Simulation summary

At the r2SCAN level, RbZn₂VMoO₈ (space group P2₁/c, no. 14) shows a shear modulus of 11 GPa and a Young's modulus of 28 GPa.

According to r2SCAN, Ba2IrNbO6 (space group Fm-3m) has a shear modulus of 93 GPa and a Young's modulus of 239 GPa.

At the r2SCAN level, AgNi₂AlO₆ (space group C2/m, no. 12) shows a shear modulus of 37 GPa and a Young's modulus of 99 GPa.

At the r2SCAN level, rock salt ThC shows a shear modulus of 78 GPa and a Young's modulus of 198 GPa.